Calculations on a Hf atom (bonded to 6 O at 1.98 to 2.22 Å; 2.0 Å from the defect's centre; at the interface) at an O vacancy with added 2 H (charge +4; 1.0 Å into the amorphous HfO2 from the interface) in a stack of all-amorphous HfO₂-on-InGa₃Zn₂O₈ stack with HSE06 ΔSCF (remark: atoms' shifts narrowly missed their lab check; one small model of the interface; includes a wider rearrangement of the stack; the passivant doesn't stay bonded at the defect; the frozen core made Hf's shifts 21% too large in test molecules) yield a Hf 4f CLS vs. the same atom with the defect absent of 1.05 eV.
With HSE06 ΔSCF on r2SCAN geometries, we obtain for an interstitial Ta atom in baddeleyite-type HfO₂ (charge +3, atom: Hf with 7 O at 2.03 to 2.33 Å and 1 Ta at 2.52 Å, 2.5 Å from the defect) (remark: such values missed their lab check, which had only other elements; the ground state's spin is unsure; the frozen core may make Hf's shifts 10 to 20% too large; less sure, as charge may have moved towards the hole) a Hf 4f XPS chemical shift relative to the defect-free host of -0.85 eV.